Simulation summary

- wurtzite-structure AlN containing 4.17 at.% lithium and 4.17 at.% phosphorus relative to total cations, fully relaxed Al$_{44}$Li$_{2}$P$_{2}$N$_{48}$ supercell, one special quasi-random structure: LDA c-axis longitudinal speed of sound under open-circuit conditions 10.73 km s⁻¹